Computed values

At the r2SCAN level, CoPd2Sn4 (space group R-3m, no. 166) shows a PDOS(EF) of cobalt 3d orbitals per eV per atom of Co of 1.11, a PDOS(EF) of palladium 4d orbitals per eV per atom of Pd of 0.20, a PDOS(EF) of tin 5s orbitals per eV per atom of Sn of 0.057 and a PDOS(EF) of tin 5p orbitals per eV per atom of Sn of 0.27.

At the r2SCAN+U level, Mg(VO)2(PO4)2 (space group P2_1/c, no. 14) shows an effective mass mn* for electrons 9° away from the c axis of 1.7 m0 and an effective electron mass at 9° to the a* axis of 3.0 m0.

According to r2SCAN, Cr3Ru (space group P4/mmm, no. 123) has a lightness (L*) of 81, a CIELAB a* (+ red, − green) of 0.00, a colour coordinate b* of -2 and a CIELAB chroma C* of 2.

According to r2SCAN+rVV10, Y3GaS (space group Cmcm, no. 63) has a bulk modulus of 73 GPa.

According to r2SCAN+rVV10, C18H28MnN6O2S2 (space group P-1) has an electron effective mass of 5.30 m0.

According to r2SCAN+rVV10, RbLi2RuCl8 (space group P-1, no. 2) has a hull distance of 88 meV atom⁻¹, an atomisation energy per atom of 3.18 eV per atom and a crystal density of 2.63 g/cc.

At the r2SCAN level, CaRh2GaGe (space group P4/nmm, no. 129) shows an ε2^inter(3 eV) of 9.7 and an ε2^inter(5 eV) of 4.9.

According to r2SCAN+rVV10, BSeCl (space group C2/m, no. 12) has a closest B–Cl contact distance of 1.73 Å and a closest B–Se contact distance of 1.97 Å.

According to r2SCAN+rVV10, Sr2Ca3As4 (space group P2_1/c, no. 14) has a C46 of 8.4 GPa.

According to r2SCAN, CrSi (space group P4/nmm) has a Fermi-level density of states of 0.29 per eV per atom.

According to r2SCAN, Sc3AgO (space group I4/mcm, no. 140) has an ε′(633 nm) of 2.3 and an ε″(633 nm) of 17.

At the r2SCAN level, PdAu7In4 (space group P-1, no. 2) shows a Fermi-level density of states of 0.32 per eV per atom.

According to r2SCAN, Ta4VGe3 (space group I4/mcm, no. 140) (remark: metallic, and in good metals electrons carry most of the heat) has a Pugh's ductility index (B/G) of 1.83, a longitudinal wave velocity of 5.19 km s⁻¹, a transverse wave speed cT of 2.92 km s⁻¹, a Debye sound velocity vD of 3.25 km s⁻¹, a Debye temperature of 385 K and a minimum lattice thermal conductivity of 0.97 W/(m·K).

At the r2SCAN level, Ru3Pt5 (space group P4/mmm) shows a mean Bader atomic volume of ruthenium of 13.0 Å³ and a mean Bader atomic volume of platinum of 15.6 Å³.

At the r2SCAN+rVV10 shifted to the HSE06 gap level, C11H16Ag4I4N4 (space group P2/c, no. 13) shows a long-wavelength limit of the optical refractive index n∞ of 1.93, an ε_inf of 3.72, a refractive index at 589 nm of 1.99, a zero-frequency electronic birefringence Δn(0) of 0.102, a double refraction for 589 nm light of 0.124 and an Abbe no. of 21.

At the r2SCAN level, MgIn6Ga (space group P4/mmm, no. 123) shows a formation energy of 0.00 eV per atom.

According to r2SCAN, Sr2MgAu4Ga3 (space group P-4m2, no. 115) has a Mg NQCC (absolute value) of 2.27 MHz and a Mg NQR frequency ν_NQR (highest line) of 0.680 MHz.

At the r2SCAN level, Sc4CSb2 (space group I4/mmm, no. 139) shows a logarithmic derivative of the magnetic moment with respect to volume of -0.16 and a bulk modulus −V(∂P/∂V) of 83.3 GPa.

At the r2SCAN+U shifted to the HSE06 gap level, BaFe2Nb2O9 (space group Fmm2) shows a refractive index n along [100] at λ = 589 nm of 2.25, a RI at 589 nm (along b) of 2.33 and a n (E ∥ c, λ = 589 nm) of 2.23.

According to r2SCAN+rVV10, Ba6Bi2AsP (space group P21/c) has a shear modulus of elasticity of 11.7 GPa, an elastic modulus of 30.8 GPa, a Poisson's coefficient ν of 0.32, a crystal density of 5.10 g/cc, a bulk modulus −V(∂P/∂V) of 27.5 GPa and an AU of 0.43.

According to r2SCAN+rVV10, MgZnTe2 (space group Pmn2_1, no. 31) has a theoretical minimum direct band gap of 2.29 eV and a theoretical energy gap including spin-orbit interaction of 2.04 eV.

According to r2SCAN, AgAuCr2Se4 (space group P-6m2, no. 187) has an ab-plane effective electron mass of 0.60 m0 and a c-axis electron effective mass of 1.4 m0.

At the r2SCAN level, Sr5Pd2Ge (space group I4/mcm, no. 140) shows a magnetic polarization J of 0.017 T and a spin polarization P at the Fermi energy of 15 %.

According to r2SCAN, MgAu3Zn2 (space group P4/mmm, no. 123) (remark: metallic, and in good metals electrons carry most of the heat) has a Pugh's ductility index (B/G) of 4.05, a longitudinal wave velocity of 3.49 km s⁻¹, a transverse wave speed cT of 1.51 km s⁻¹, a Debye sound velocity vD of 1.70 km s⁻¹, a Debye temperature of 200 K and a minimum lattice thermal conductivity of 0.57 W/(m·K).

According to r2SCAN, Pt3Cu2Ag (space group P-3m1) has a number of electrons in occupied 5d states per Pt atom of 9.1, a normalized first moment of the occupied Pt 5d projected density of states about EF of -3.27 eV, a number of electrons in occupied 3d states per Cu atom of 9.8, a normalized first moment of the occupied Cu 3d projected density of states about EF of -2.27 eV, a number of electrons in occupied 4d states per Ag atom of 9.9 and a normalized first moment of the occupied Ag 4d projected density of states about EF of -4.67 eV.

At the r2SCAN + SOC level, VMnFe2 (space group F-43m, no. 216) shows a spin magnetization of 1.26 T.

At the r2SCAN level, CaIrGa6 (space group P4/mmm, no. 123) shows an unscreened plasma energy of the conduction electrons of 5.48 eV, a smallest principal Drude plasma energy ħω_p of 4.83 eV, a lowest plasmon energy ħω_pl of 14.40 eV, a −ε1/ε2 at 633 nm of 0.22, a solar absorptance at zero transmittance of 36 % and a light transmittance τv of a 10 nm layer of 26 %.

At the r2SCAN level, BaScHO2 (space group P3_221, no. 154) shows a Sc NQCC (absolute value) of 22.7 MHz, a Sc NQR frequency ν_NQR (highest line) of 4.79 MHz, an oxygen electric field gradient (Vzz) of -1.51 ×10²¹ V/m², an EFG asymmetry parameter η at the O site of 0.93, an O NQCC (absolute value) of 0.932 MHz and an O NQR frequency ν_NQR (highest line) of 0.249 MHz.

At the r2SCAN+rVV10 level, CdPSe2S (space group C2/m, no. 12) shows a cadmium electric field gradient (Vzz) of -2.30 ×10²¹ V/m², an EFG asymmetry parameter η at the Cd site of 0.05, a phosphorus electric field gradient (Vzz) of -0.34 ×10²¹ V/m², an EFG asymmetry parameter η at the P site of 0.44, a selenium electric field gradient (Vzz) of 43.2 ×10²¹ V/m² and an EFG asymmetry parameter η at the Se site of 0.17.

At the r2SCAN level, Ag6Zn6Bi (space group Immm) shows a dNN(Zn–Zn) of 2.59 Å, a closest Ag–Zn contact distance of 2.71 Å, a dNN(Ag–Ag) of 2.74 Å and a closest Ag–Bi contact distance of 3.15 Å.

According to r2SCAN+U shifted to the HSE06 gap, PbCrReO6 (space group P312, no. 149) has a long-wavelength limit of the optical refractive index n∞ of 2.61, an ε_inf of 6.82, a refractive index at 589 nm of 3.16, a zero-frequency electronic birefringence Δn(0) of 0.051, a double refraction for 589 nm light of 0.131 and a direct absorption edge (α = 1 μm⁻¹) of 2.17 eV.

According to r2SCAN, KCuTiSeS2 (space group P21/m) has a formation energy of -1.26 eV per atom.